Simulation summary

WB2 (space group No. 166) was studied in r2SCAN, where its formation energy per atom equals -0.33 eV atom⁻¹.

ZnCdGe2P2As2 (space group C2) (+1.5% shear strain between [010] and [100]) was studied in HSE06, where its conduction-band effective mass equals 0.08 mₑ.

Ga2Se2Te (space group No. 109) ((001) biaxial strain, ε = -0.75%) was studied in HSE06 (remark: doubtful), where its conduction-band effective mass equals 0.38 mₑ.

CsKNa2Mg4P4 (space group No. 107) was studied in LDA (remark: doubtful: it includes the strain energy of another functional's geometry), where its formation energy per atom equals -0.63 eV atom⁻¹.

HgWO4 (space group No. 88) was studied in mBJ, where its calculated lowest direct band-gap energy E_dir equals 3.640 eV.

ReSn3S2Se6 (space group No. 156) was studied in HSE06 (remark: doubtful: the average over energy may be far from the value at the Fermi level itself, and can even change the other way), where its D(E) averaged from about 0.4 eV below to about 0.4 eV above E_F equals 0.180 states/eV per atom.

Hf6CoTe2 (space group No. 189) (lattice parameters set to Hf6CoSe2 values) was studied in r2SCAN+rVV10, where its D(E) averaged from about 0.2 eV below to about 0.2 eV above E_F equals 0.467 states/eV per atom.

Pb2Cd2SnSe5 (space group No. 2) (at p = 2 GPa) was studied in r2SCAN, where its lattice constant a equals 7.234 angstrom, its b lattice parameter equals 8.302 angstrom, its cell parameter along the c axis equals 9.340 angstrom, its crystallographic density D_x equals 7.480 g cm⁻³, its mean distance to the closest neighbouring atom equals 2.864 angstrom and its shortest Sn–neighbor distance in the first coordination shell equals 2.890 angstrom.